Simulation summary

rev-vdW-DF2 predicts that SiI3 adsorbed on Ni/Si-terminated NiSi(111) has a smallest bond length between Si of the adsorbate and Ni of the surface of 2.20 Å, a smallest bond length between I of the adsorbate and Si of the surface of 2.68 Å and a d$_{max}$(I-Si) within the adsorbate of 2.79 Å.
rev-vdW-DF2 gives SiHF$_{3}$ adsorbed on Ni-terminated δ-Ni$_{2}$Si(100) (axes b < a < c) (remark: some starts fell apart, so it may be short-lived) a smallest bond length between Si of the adsorbate and Ni of the surface of 2.20 Å, a smallest bond length between H of the adsorbate and Ni of the surface of 1.50 Å, a smallest bond length between F of the adsorbate and Ni of the surface of 2.16 Å, a d$_{max}$(F-Si) within the adsorbate of 1.66 Å and a Si–H bond length in the adsorbate of 1.84 Å.